DFT results

Task: estimate the r2SCAN+rVV10 result for B2 CeTe.
Answer: bare Drude plasma energy 2.55 eV, energy of the lowest plasmon mode 14.81 eV, solar absorptance α_s (opaque) 65 %, daylight transmission at 10 nm thickness 55 % and average interband ε₂ between 800 and 2500 nm 14

Task: estimate the r2SCAN result for Li13Cd3 in Amm2, #38.
Answer: bare Drude plasma energy 4.85 eV, lowest of the three principal unscreened plasma energies 4.65 eV, energy of the lowest plasmon mode 8.14 eV, plasmonic quality factor −ε_1/ε_2 at 633 nm 2.7, solar absorptance α_s (opaque) 17 % and daylight transmission at 10 nm thickness 53 %

Q: What does r2SCAN give for ScNi4Si in Cmmm, #65?
A: The bare Drude plasma energy is 4.54 eV, the lowest of the three principal unscreened plasma energies is 4.12 eV, the energy of the lowest plasmon mode is 16.27 eV, the plasmonic quality factor −ε_1/ε_2 at 633 nm is 0.40, the solar absorptance α_s (opaque) is 35 % and the daylight transmission at 10 nm thickness is 28 %.

Q: What does r2SCAN give for La3Rh7Zn2 in R-3m, #166?
A: The bare Drude plasma energy is 2.05 eV, the lowest of the three principal unscreened plasma energies is 1.34 eV, the energy of the lowest plasmon mode is 10.80 eV, the plasmonic quality factor −ε_1/ε_2 at 633 nm is 0.18, the solar absorptance α_s (opaque) is 37 % and the daylight transmission at 10 nm thickness is 19 %.

Q: What does r2SCAN give for V5Si3N in P6_3/mcm, #193?
A: The bare Drude plasma energy is 2.88 eV, the lowest of the three principal unscreened plasma energies is 2.74 eV, the energy of the lowest plasmon mode is 18.55 eV, the solar absorptance α_s (opaque) is 43 %, the daylight transmission at 10 nm thickness is 26 % and the width of the hyperbolic frequency range is 0.00 eV.

Task: estimate the r2SCAN result for CaNi6Sb4 in P-6m2.
Answer: bare Drude plasma energy 3.70 eV, lowest of the three principal unscreened plasma energies 3.43 eV, energy of the lowest plasmon mode 16.36 eV, solar absorptance α_s (opaque) 45 %, daylight transmission at 10 nm thickness 33 % and width of the hyperbolic frequency range 0.00 eV

Q: What does r2SCAN give for ZrPdZn4 in P6/mmm, #191?
A: The bare Drude plasma energy is 4.42 eV, the lowest of the three principal unscreened plasma energies is 4.23 eV, the energy of the lowest plasmon mode is 14.25 eV, the solar absorptance α_s (opaque) is 42 %, the daylight transmission at 10 nm thickness is 32 % and the width of the hyperbolic frequency range is 0.00 eV.

Task: estimate the r2SCAN result for Zn2InAs2 in P-3m1, #164.
Answer: bare Drude plasma energy 4.40 eV, lowest of the three principal unscreened plasma energies 4.16 eV, energy of the lowest plasmon mode 14.54 eV, solar absorptance α_s (opaque) 50 %, daylight transmission at 10 nm thickness 20 % and width of the hyperbolic frequency range 0.00 eV

Q: What does r2SCAN give for MoIr2Zn in P4/mmm, #123?
A: The bare Drude plasma energy is 6.90 eV, the lowest of the three principal unscreened plasma energies is 6.49 eV, the energy of the lowest plasmon mode is 13.15 eV, the plasmonic quality factor −ε_1/ε_2 at 633 nm is 0.09, the solar absorptance α_s (opaque) is 35 % and the daylight transmission at 10 nm thickness is 13 %.

Q: What does r2SCAN give for CaYAu2 in Amm2, #38?
A: The bare Drude plasma energy is 4.04 eV, the lowest of the three principal unscreened plasma energies is 3.34 eV, the energy of the lowest plasmon mode is 11.89 eV, the plasmonic quality factor −ε_1/ε_2 at 633 nm is 0.65, the solar absorptance α_s (opaque) is 35 % and the daylight transmission at 10 nm thickness is 43 %.

Task: estimate the r2SCAN result for YSc5As6 in C2/m, #12.
Answer: bare Drude plasma energy 2.45 eV, energy of the lowest plasmon mode 17.05 eV, solar absorptance α_s (opaque) 58 %, daylight transmission at 10 nm thickness 32 %, width of the hyperbolic frequency range 0.00 eV and average interband ε₂ between 800 and 2500 nm 7.5

Task: estimate the r2SCAN result for ZrPd8Sn2 in C2/m, #12.
Answer: bare Drude plasma energy 3.28 eV, lowest of the three principal unscreened plasma energies 2.88 eV, solar absorptance α_s (opaque) 41 %, daylight transmission at 10 nm thickness 20 %, width of the hyperbolic frequency range 0.00 eV and average interband ε₂ between 800 and 2500 nm 44

Task: estimate the r2SCAN result for MgTi4Zn5 in P4/mmm.
Answer: bare Drude plasma energy 4.18 eV, lowest of the three principal unscreened plasma energies 2.43 eV, energy of the lowest plasmon mode 14.59 eV, plasmonic quality factor −ε_1/ε_2 at 633 nm 0.01, solar absorptance α_s (opaque) 42 % and daylight transmission at 10 nm thickness 23 %

Task: estimate the r2SCAN result for Y2RhPd3Ga4 in P-4m2, #115.
Answer: bare Drude plasma energy 4.87 eV, lowest of the three principal unscreened plasma energies 4.17 eV, energy of the lowest plasmon mode 13.60 eV, plasmonic quality factor −ε_1/ε_2 at 633 nm 0.73, solar absorptance α_s (opaque) 35 % and daylight transmission at 10 nm thickness 36 %

Q: What does r2SCAN give for FeCuAl2 in P4/mmm, #123?
A: The bare Drude plasma energy is 4.28 eV, the lowest of the three principal unscreened plasma energies is 4.15 eV, the energy of the lowest plasmon mode is 18.06 eV, the plasmonic quality factor −ε_1/ε_2 at 633 nm is 0.23, the solar absorptance α_s (opaque) is 43 % and the daylight transmission at 10 nm thickness is 29 %.

Task: estimate the r2SCAN result for Sr3Ni2Al7 in R-3m, #166.
Answer: bare Drude plasma energy 4.28 eV, lowest of the three principal unscreened plasma energies 4.07 eV, energy of the lowest plasmon mode 13.12 eV, plasmonic quality factor −ε_1/ε_2 at 633 nm 0.22, solar absorptance α_s (opaque) 38 % and daylight transmission at 10 nm thickness 31 %